Simulation summary

crystal	functional	c-axis thermal expansion coefficient at 300 K (r2SCAN+U) [×10⁻⁶ K⁻¹]	experimental value
spinel MnFe<sub>2</sub>O<sub>4</sub>	r2SCAN+U, quasi-harmonic to first order	6.4	linear thermal expansion coefficient = 12.5 10⁻⁶/K (298 to 1073 K)